Q: What does LDA give for Be-doped rock-salt MgO (3 Be replacing Mg in 16 formula units) (clamped single-domain crystal at 0 K, lowest-energy atomic arrangement found, optimized at zero stress, space group Cm, referred to pseudocubic axes a ≤ b ≤ c) (remark: the same calculation in r2SCAN+rVV10 missed its lab check; r2SCAN+rVV10 misses the rise in permittivity seen in real (Be,Mg)O films)?
A: The mean static permittivity is 9.17, the static permittivity along a is 9.19, the static permittivity along b is 9.16 and the static permittivity along c is 9.16.

Task: estimate the r2SCAN+rVV10 result for Si-doped tetragonal HfO2 (P42/nmc) with 6.25% of the cation sites substituted (lattice-matched to the polar phase's (001) plane under -3% biaxial strain, own minimum-energy orientation, cation disorder from a single Hf30Si2O64 SQS) (remark: this method missed its lab check; the tetragonal cell is distorted, and is tetragonal only on average).
Answer: mean static permittivity (at fixed strain) 27.3, static permittivity normal to the film (at fixed strain, with its fourfold axis along the film's normal) 21.6, lowest principal static permittivity (at fixed strain) 18.8, middle principal static permittivity (at fixed strain) 25.7 and highest principal static permittivity (at fixed strain) 37.4

Task: estimate the r2SCAN+rVV10 result for ZrO2 with the monoclinic P21/c structure and dual cation substitution by Ba (3.12%) and Nb (6.25%) (fully relaxed Zr29Nb2BaO64 supercell, one special quasi-random structure).
Answer: mean static permittivity (at fixed strain) 21.6, lowest principal static permittivity (at fixed strain) 17.1, middle principal static permittivity (at fixed strain) 23.0 and highest principal static permittivity (at fixed strain) 24.6

Q: What does PBEsol give for vacancy-compensated Sc-doped Pca2₁ Hf0.5Zr0.5O2, Sc on 6.25% of cation sites and vacancies on 1.56% of O sites ((111) thin film under +1% biaxial strain, one quasirandom Hf15Zr15Sc2O63 supercell) (remark: not checked against measurements)?
A: The mean static permittivity (at fixed strain) is 25.3, the static permittivity normal to the film (at fixed strain) is 24.2, the mean optical permittivity is 5.27, the static permittivity along the long axis a (at fixed strain) is 21.7, the static permittivity along b (at fixed strain) is 27.1 and the static permittivity along the polar axis c (at fixed strain) is 27.0.

Q: What does LDA give for rutile TiO2–SiO2 with (001) superlattice ordering (3 and 3 cation planes in turn, stress-free, space group Amm2, the ideal rutile cell's axes a ≤ b, single domain at 0 K and fixed strain) (remark: the same calculation in r2SCAN+rVV10 missed its lab check; the cell is polar, so this may be a frozen ferroelectric's response; undoped rutile TiO2 comes out much too soft)?
A: The mean static permittivity is 31.3, the static permittivity normal to the layers is 21.9, the static permittivity along a is 36.0, the static permittivity along b is 36.0 and the static permittivity along c is 21.9.

Task: estimate the LDA result for Hf0.5Zr0.5O2:Mg (3.12 cat%) in the monoclinic P21/c phase with compensating V_O on 1.56% of sites (lattice-matched to the polar phase's (111) plane under -1% biaxial strain, own minimum-energy orientation, cation disorder from a single Zr16Hf15MgO63 SQS) (remark: not checked against measurements; the monoclinic phase is strongly distorted).
Answer: mean static permittivity (at fixed strain) 23.8, static permittivity normal to the film (at fixed strain, with its long axis at about 55° to the film's normal, its twofold axis at about 55° to the film's normal and the normal within its acute angle) 22.2, mean optical permittivity 5.08, lowest principal static permittivity (at fixed strain) 17.0, middle principal static permittivity (at fixed strain) 21.9 and highest principal static permittivity (at fixed strain) 32.4

Q: What does PBEsol give for an anatase-type TiO2–ZrO2 superlattice with (001) stacking (3 and 1 cation planes in turn, stress-free, space group C2, the ideal anatase cell's axes a ≤ b, single domain at 0 K and fixed strain) (remark: the same calculation in r2SCAN+rVV10 missed its lab check; the cell is polar, so this may be a frozen ferroelectric's response)?
A: The mean static permittivity is 50.5, the static permittivity normal to the layers is 25.1, the static permittivity along a is 63.2, the static permittivity along b is 63.2 and the static permittivity along c is 25.2.

Task: estimate the r2SCAN+rVV10 result for vacancy-compensated Fe-doped Pca2₁ ZrO2, Fe on 12.5% of cation sites and vacancies on 3.12% of O sites (fully relaxed Zr28Fe4O62 supercell, one special quasi-random structure).
Answer: mean static permittivity (at fixed strain) 27.9, static permittivity along the long axis a (at fixed strain) 22.1, static permittivity along b (at fixed strain) 27.8 and static permittivity along the polar axis c (at fixed strain) 33.7

Task: estimate the PBEsol result for tetragonal P42/nmc HfO2 with Ca and Nb substituting 3.12% and 6.25% of the cations, respectively (fully relaxed Hf29Nb2CaO64 supercell, one special quasi-random structure) (remark: the same calculation in r2SCAN+rVV10 missed its lab check; the tetragonal cell is distorted, and is tetragonal only on average).
Answer: mean static permittivity (at fixed strain) 30.6, lowest principal static permittivity (at fixed strain) 24.3, middle principal static permittivity (at fixed strain) 32.7 and highest principal static permittivity (at fixed strain) 34.9

Q: What does r²SCAN give for ZrO2 in the tetragonal P42/nmc structure with Ga replacing 6.25% of the cations, charge-balanced by vacancies on 1.56% of the O sites (lattice-matched to the polar phase's (111) plane under -1% biaxial strain, own minimum-energy orientation, cation disorder from a single Zr30Ga2O63 SQS) (remark: the same calculation in r2SCAN+rVV10 missed its lab check; functionals disagree widely)?
A: The mean static permittivity (at fixed strain) is 61.2, the static permittivity normal to the film (at fixed strain, with its fourfold axis at about 55° to the film's normal) is 85.3, the lowest principal static permittivity (at fixed strain) is 18.9, the middle principal static permittivity (at fixed strain) is 47.8 and the highest principal static permittivity (at fixed strain) is 116.9.

Task: estimate the LDA result for BaTiO3 with the perovskite structure ((110) film at -2% biaxial strain, space group Amm2, pseudocubic axes a ≤ b, single domain at 0 K and fixed strain) (remark: the same calculation in r2SCAN+rVV10 missed its lab check; the cell is polar, so this may be a frozen ferroelectric's response).
Answer: mean static permittivity 92.5, static permittivity normal to the film 64.7, static permittivity along a 72.1, static permittivity along b 72.3 and static permittivity along c 133

Q: What does LDA give for the monoclinic P21/c phase of HfO2 with 1.56% of the O atoms removed for charge compensation and 6.25% of the cations replaced by Al, layer by layer, in adjacent cation planes normal to the b axis of the ferroelectric phase (supercell of Hf30Al2O63, σij = 0 for all components)?
A: The mean static permittivity (at fixed strain) is 17.4, the lowest principal static permittivity (at fixed strain) is 15.3, the middle principal static permittivity (at fixed strain) is 17.8 and the highest principal static permittivity (at fixed strain) is 19.3.